Compound, Symmetry, experimental value, Functional, Highest polar LO phonon frequency [cm-1]
LaBiCu2O2Se2, P4mm, -, r²SCAN, 510
B1 rubidium bromide, -, zone-centre LO phonon 129 cm⁻¹, r2SCAN and r2SCAN+rVV10, 130
SrLa2S2F4, I4/mmm, -, r²SCAN, 393
Mn3TeO6 (manganese orthotellurate), R-3, -, r2SCAN+U and HSE06, 725
Lu5Y11O24, P1, -, r²SCAN, 623
La2I5, P21/m, -, r2SCAN+rVV10 and PBEsol, 158
BaSn3O4, P-62c, -, r²SCAN, 633
Ba2ZnSb2, Ibam, -, r2SCAN and r2SCAN+rVV10, 166